Calculated properties

Crystal & System & Theory & Remark & Quadrupole coupling C_Q of ⁷¹Ga [MHz] \\
\hline
amorphous InGaZnO4 of low density (4.75 g/cm³) & Ga atom (bonded to 4 O at 1.81 to 1.90 Å) (the higher in coupling of 2 such), defect-free, quenched sample 6 & LAK on r2SCAN geometries & such values missed their lab check; a learned potential made the glass & 18.5 \\